Computed values

At the GGA-PBEsol level, a single Zr adatom at a close-packed step of Cu(100) (remark: the same calculation in r2SCAN+rVV10 missed its lab check on barriers; the adatom is metastable, as it's lower once it enters or rearranges the surface) shows an E$_{a}$ for hopping on the upper terrace of 0.519 eV, a hopping activation energy along the base of the step of 0.299 eV, an energy barrier for an adatom at the upper step edge to hop down to the lower terrace of 1.421 eV, a step-edge (Ehrlich–Schwoebel) barrier for interlayer hopping, descent saddle minus terrace saddle of 1.127 eV, a downhill exchange barrier at the step, from the upper edge of 0.235 eV and a ΔE$_{ES}$ for the exchange mechanism, E$_{TS}$(descent) − E$_{TS}$(terrace) of -0.059 eV.
At the r²SCAN+rVV10 level, a single Ti adatom at a square-microfacet (A-type) step on the Hf(0001) surface (remark: this method missed its lab check on barriers; the slab's magnetism may be an artefact) shows an E$_{a}$ for hopping on the upper terrace of 0.218 eV, a hopping activation energy along the base of the step of 0.422 eV, an energy barrier for an adatom at the upper step edge to hop down to the lower terrace of 1.433 eV, a step-edge (Ehrlich–Schwoebel) barrier for interlayer hopping, descent saddle minus terrace saddle of 1.215 eV, a downhill exchange barrier at the step, from the upper edge of 0.822 eV and a ΔE$_{ES}$ for the exchange mechanism, E$_{TS}$(descent) − E$_{TS}$(terrace) of 0.603 eV.
At the RPBE level, a single Cr adatom at a square-microfacet (A-type) step on the Ir(111) surface (remark: the same calculation in r2SCAN+rVV10 missed its lab check on barriers) shows an E$_{a}$ for hopping on the upper terrace of 0.165 eV, a hopping activation energy along the base of the step of 0.628 eV, an energy barrier for an adatom at the upper step edge to hop down to the lower terrace of 0.336 eV, a step-edge (Ehrlich–Schwoebel) barrier for interlayer hopping, descent saddle minus terrace saddle of 0.166 eV, a downhill exchange barrier at the step, from the upper edge of 0.732 eV and a ΔE$_{ES}$ for the exchange mechanism, E$_{TS}$(descent) − E$_{TS}$(terrace) of 0.562 eV.
According to GGA-PBEsol, one adsorbed tantalum atom at a step with a triangular microfacet (B type) on the (0001) surface of zinc (remark: the same calculation in r2SCAN+rVV10 missed its lab check on barriers) has an E$_{a}$ for hopping on the upper terrace of 1.082 eV.